{"formula": "a-InGaZnO4 (low density, 4.75 g/cc)", "case": "In atom (bonded to 5 O at 2.08 to 2.18 Å), quenched, defect-free, sample ID 5", "xc": "LAK on r²SCAN geometries", "remark": "such values missed their lab check, which had only other elements; a learned potential made the glass", "quadrupole coupling C_Q of ¹¹⁵In [MHz]": -207}
{"formula": "bare Ru(0001)", "case": "reaction CoCp(CO)2 → CoCp(CO)2* (between the inhibitors; CoCp(CO)2 = dicarbonyl(cyclopentadienyl)cobalt) at a full inhibitor layer of (dimethylamino)trimethylsilane (bound by SiMe3(NMe2) → SiC5H14N* + ½ H2; 1.9 per nm²), 1.57 nm² cell", "xc": "r²SCAN+rVV10", "remark": "not checked against measurements; the inhibitors move aside, over an unknown barrier; the top may be a constrained point on the way into the layer", "transition-state energy (relative to the separated reactants) [eV]": 0.32, "activation barrier (from the adsorbed state) [eV]": 0.75}
{"formula": "a-SiO2 (4.1 OH/nm²)", "case": "reaction O-H* + PH3 → O-PH2* + H2, cell footprint 1.45 nm²", "xc": "optB88-vdW//r²SCAN+rVV10", "remark": "not checked against measurements; one patch of a glass that a learned potential made; the slab has a lower form", "reaction energy (from the separated reactants to the adsorbed products) [eV]": -0.12, "reaction energy (from the separated reactants to the separated products) [eV]": -0.04, "desorption energy of the gaseous product [eV]": 0.08}
{"formula": "reaction Mo(cyclo[CCHCHCHCH])CpCl2* → MoCpCl2* + cyclo[CCHCHCHCH]* on Mo(110)", "xc": "harmonic transition-state theory on r²SCAN+rVV10//rev-vdW-DF2", "remark": "the same calculation in rev-vdW-DF2 missed its lab check on barriers", "log10 of the forward rate constant in s⁻¹ (200 °C)": 2.2, "log10 of the forward rate constant in s⁻¹ (300 °C)": 4.1, "log10 of the forward rate constant in s⁻¹ (400 °C)": 5.4, "log10 of the backward rate constant in s⁻¹ (300 °C, per site at unit coverages)": 7.8}
{"formula": "amorphous In-Ga oxide (In:Ga = 1:2)", "case": "O atom (bonded to 1 In and 2 Ga; 3.11 Å from the defect) at interstitial H (charge +1; as a hydroxyl; nearest metals Ga at 2.4 Å, Ga at 2.4 Å, Ga at 2.7 Å, Ga at 2.8 Å and Ga at 3.0 Å)", "xc": "r2SCAN meta-GGA", "remark": "such values missed their lab check; a learned potential made the glass; includes a lasting rearrangement of the glass", "quadrupole coupling C_Q of ¹⁷O [MHz]": 6.42, "field-gradient asymmetry η": 0.28}
{"formula": "baddeleyite-type hafnium(IV) oxide", "case": "phosphorus at the hafnium position, charge -1, atom: O with 1 P at 1.65 Å and 2 Hf at 2.12 to 2.24 Å, 1.6 Å from the defect", "xc": "r²SCAN ΔSCF", "remark": "such values missed their lab check", "core-level O 1s binding-energy shift (relative to the same site in the perfect crystal) [eV]": 0.91, "core-level O 1s binding-energy shift (relative to the mean over O's sites in the perfect crystal) [eV]": 0.67, "initial-state part of the O 1s shift (relative to the same site in the perfect crystal) [eV]": 0.70, "final-state (screening) part of the O 1s shift (relative to the same site in the perfect crystal) [eV]": 0.21}
{"formula": "diamond cubic elemental silicon", "case": "pair made of gold at a substitutional site and nitrogen at a substitutional site, charge +1, spin 1/2, about C1 symmetry, nucleus: Si with 4 Si at 2.35 to 2.39 Å, 5.97 Å from the atom with the most spin", "xc": "PBEsol on HSE06 geometries", "net spin on the atom (in its Voronoi cell) [electrons]": 0.022}